Computed values

## reaction MoH2Cp2* → MoH2(Cp)* + (Cp)* on Mo(110) precovered with 4.6 NH per nm², simulation cell of 1.75 nm² in the surface plane
rev-vdW-DF2 results
Mo–C distance in the transition state, breaking bond: 3.01 Å
ν_imag of the transition state (magnitude, slab frozen): 100 cm⁻¹
net Bader charge of the adsorbate at the transition state: -1.72 e
zero-point energy correction to the forward activation energy: 0.00 eV